First-principles data

Task: estimate the transition-state theory on rev-vdW-DF2//r2SCAN+rVV10 (no better than guessing on published processes) result for the initial uptake of bis(ethylcyclopentadienyl)ruthenium after the inhibitor butyltrihydroxysilane (100 Pa; a layer with a one-molecule gap in each cell wherever it stays) on bare (100)-oriented TiN relative to amorphous Si₃N₄ with surface group densities of 4.3 nm⁻² for NH₂ and 4.3 nm⁻² for NH (precursor at 10 Pa) (remark: this method missed its lab check on sticking probabilities; first steps on ideal surfaces, not a film's selectivity; one patch of a glass that a learned potential made; the limits are for a further step that takes 1 s or no time; the slab has a lower form; this approach missed its lab check on selectivity; uptake on Si3N4 may be too high; uptake on TiN(100) may be too low).
Answer: lower limit of log10 of the uptake rate on TiN(100) over that on Si₃N₄ at 150 °C -54.6 and log10(r_TiN(100)/r_Si₃N₄) upper bound (150 °C) -51.7